First-principles data

Neutral antisite P on the In sublattice (P_In) in GaIn4P5 in I-4, No. 82 (30-atom cell, from the pure elements) was studied in DFT (PBEsol), where its formation energy equals 2.3 eV.
Ge at the Sn position (Ge_Sn) in SnIn3 in P4/mmm, No. 123 (1 in 8) was studied in DFT (PBEsol), where its average bond length at the dopant site (12 nearest neighbors) equals 3.255 Å and its change in cell volume per atom equals -1.383 %.
Within DFT (PBEsol), monoclinic NiMnLa2O6 is found to have an atomic volume of 11 Å³/atom.
Within DFT (PBEsol), the TaMg2N3 (110) surface in C2/c, No. 15 (14.9 Å film) is found to have a VBM depth below vacuum of 4.3 eV.
TiZrHfSiO8 in I-4, No. 82 was studied in WC (remark: doubtful: it includes the strain energy of another functional's geometry), where its ΔE_f equals -3.3 eV/atom.
Sn2NiAuBa in P4/nmm, No. 129 was studied in r2SCAN meta-GGA, where its cell length a equals 4.745 Å, its lattice parameter c equals 10.61 Å, its density equals 8.770 g/cc, its avg. NN distance r_NN equals 2.834 Å and its shortest interatomic contact equals 2.585 Å.
Within DFT-LDA, N at the O position (N_O) in VOF2 (vanadium(IV) oxyfluoride) in Pnn2, No. 34 (1 in 8) is found to have a cell spin magnetic moment of 7 μB and a largest local magnetic moment (spin contribution) of 1.120 μB.
In8SeS3 in Cm, No. 8 was studied in HSEsol, where its atomic volume equals 24 Å³/atom.
A neutral Rh vacancy (V_Rh) in PtCo6Rh in P4/mmm, No. 123 (32-atom cell, from the pure elements) was studied in DFT (PBEsol), where its formation energy equals 2.1 eV.
Within HISS, a neutral La vacancy (V_La) (site 1 of 2) in La8Ge5As in I-4, No. 82 (28-atom cell) is found to have a DOS near E_F (about ±0.4 eV) of 0.359 states/eV per atom.
Within DFT (PBEsol), Co at the Al position (Co_Al) (12-fold site) in φ-Al10Mn3 (1 in 20) is found to have a substitution energy of -0.1 eV.
Within HSE06 hybrid DFT, In3Ga5P7As in Cm is found to have a calculated maximum bandgap in the neighbourhood of the Fermi energy of 1.787 eV and a calculated energy of the lowest unoccupied state relative to the highest occupied state of 1.787 eV.
Within HISS, the Zn2CdSSe2 (100) surface in I-4m2, No. 119 (4.0 Å film) is found to have an E_vac − E_CBM of 3.1 eV.
Neutral antisite Co on the Ru sublattice (Co_Ru) (site 1 of 4) in Al8CoRu7 in Cmmm, No. 65 (32-atom cell) was studied in DFT (PBEsol), where its DOS near E_F (about ±0.4 eV) equals 0.748 states/eV per atom.
ZnPd2CoSc4 in R-3m, No. 166 was studied in PET-OMat-S (machine-learned potential), where its atomic volume equals 18 Å³/atom.
Within DFT (PBEsol), the NiPt2W (100) surface in I4/mmm, No. 139 (9.5 Å film) is found to have a DOS near E_F (about ±0.2 eV) of 0.745 states/eV per atom.
Within rVV10, the Ni2NpGe2 (100) surface in I4/mmm, No. 139 (6.0 Å film) (remark: not the ground state) is found to have a magnetic moment per atom of 0.8 Bohr magnetons per atom.
Within HSE06 hybrid DFT, a neutral Ta vacancy (V_Ta) in MoWTa2P4 in P-6m2, No. 187 (32-atom cell, from the pure elements) (remark: doubtful: it includes the strain energy of another functional's geometry) is found to have a formation energy of 3.3 eV.
Within HSE06 hybrid DFT, the (100) surface of LaZnAl in Imm2 (9.2 Å film) is found to have a DOS near E_F (about ±0.2 eV) of 0.527 states/eV per atom.
Within DFT (PBEsol), Ni2CoAl12 in C2/m, No. 12 is found to have a density of 3.670 g/cc, an avg. NN distance r_NN of 2.458 Å, a cell length a of 7.756 Å, a unit-cell parameter b of 10.90 Å, a lattice parameter c of 5.356 Å and a conventional-cell β of 92.41 deg.
Neutral antisite Ru on the Pt sublattice (Ru_Pt) in PtRu in P-6m2, No. 187 (36-atom cell) was studied in r2SCAN meta-GGA, where its DOS near E_F (about ±0.4 eV) equals 1.314 states/eV per atom.
Neutral antisite Ti on the Nb sublattice (Ti_Nb) in NbHf2TiC4 in R3m, No. 160 (32-atom cell) was studied in HSE06 hybrid DFT, where its DOS near E_F (about ±0.4 eV) equals 0.157 states/eV per atom.
A sheet of VSe2 in Cmce (4 layers) was studied in r2SCAN+D3(BJ), where its magnetic moment per atom equals 0.3 Bohr magnetons per atom.
Within r2SCAN meta-GGA, a neutral Ga vacancy (site 1 of 6) in Ga6AlN7 in Cm (28-atom cell) is found to have a cell spin magnetic moment of 3 μB and a largest local magnetic moment (spin contribution) of 0.603 μB.